First-principles data

unsupported (110) nanosheet comprising 4 cationic layers of orthorhombic Pbcn-ZrO2, Miller indices referred to a 5.0 × 5.6 × 5.2 Å cell, 3 H2O adsorbed per 39 Å² surface cell on each side / r²SCAN on r²SCAN+rVV10 geometries (remark: the same calculation in r2SCAN+rVV10 missed its lab check; the Pbcn crystal isn't quite a minimum; the bare film is only metastable; it may have no barrier to the lower form; only metastable) / adsorption energy per H2O relative to the bare film (negative if favorable) -1.476 eV
free-standing (100) slab of polar orthorhombic (Pca21) Hf0.5Zr0.5O2 with 6 cation layers, P along c, Hf and Zr ordered on alternate planes, Cl substituted for 1 O per 26 Å² on each face, 2 Cl per O removed / HSE06 on r²SCAN+rVV10 geometries (remark: not checked against measurements; the bare film is only metastable) / ΔE_rxn per O exchanged for 2 Cl (clean-slab reference, HCl consumed, H2O formed, negative if favored) -0.688 eV / ionisation potential shift relative to the clean slab (measured from the bulk valence band maximum, averaged over the two faces) 0.68 eV